Simulation summary

| Compound | Space group | Case | Functional | Remark | Net spin moment of the cell [μB] | Largest spin moment on one atom [μB] |
|---|---|---|---|---|---|---|
| Nb2HfO6 | P42/mnm | neutral Nb vacancy, 36-atom cell | r2SCAN | doubtful | 0.333 | 0.150 |
| cubic strontium titanate | Pm-3m, cubic | neutral interstitial O, supercell size: 40 atoms | PBE | - | 2 | 0.985 |
| GeSi5N8 | R-3m, rhombohedral | neutral vacant Si site (4-fold site), supercell size: 28 atoms | r2SCAN | - | 2 | 0.511 |
| β-silicon nitride | - | neutral vacant Si site, supercell size: 28 atoms | PBE | doubtful: the moment doesn't fit the electron count, so bands are partly filled on this k-mesh | 3.885 | 0.649 |
| sphalerite (zinc sulfide) | - | N replacing S, 25% N doping | PBE | doubtful | 0.290 | 0.048 |
| Al4Se3S | P3m1 | Ge substituting for Al (site 4 of 4), 1 in 16 | r2SCAN+D3(BJ)-ATM | doubtful | 0.111 | 0.005 |
| carbon dioxide | Ima2, orthorhombic | P replacing O (site 2 of 3), 6.25% P doping | LDA | - | 1 | 0.722 |
| ZrO2 | P42/nmc | Sb substituting for Zr, 1 in 8 | LDA | - | 1 | 0.228 |
| Na6AuCuO4 | Cmmm | neutral Cu vacancy, 48-atom cell | RPBE | - | 0.983 | 0.332 |
| rock-salt sodium fluoride | Fm-3m, cubic | S replacing F, substitution level 1/16 | PBE | - | 1 | 0.934 |
| ScInN2 | P4/mmm, tetragonal | Cd replacing In, substitution level 1/8 | PBEsol | doubtful | 0.158 | 0.018 |
| cotunnite-type CaH2 | Pnma | neutral H interstitial, 24-atom cell | r2SCAN | - | 1 | 0.089 |